- amorphous InGaZnO4 of low density (5.53 g/cm³), O atom (bonded to 1 In and 3 Zn; 2.82 Å from the defect) at interstitial H (charge +1; as a hydroxyl; nearest metals Zn at 2.4 Å, Zn at 2.4 Å, Zn at 2.4 Å, Ga at 2.4 Å and In at 2.7 Å): LAK on r2SCAN geometries (remark: such values missed their lab check; a learned potential made the glass) nuclear quadrupole coupling constant C_Q of ¹⁷O 3.42 MHz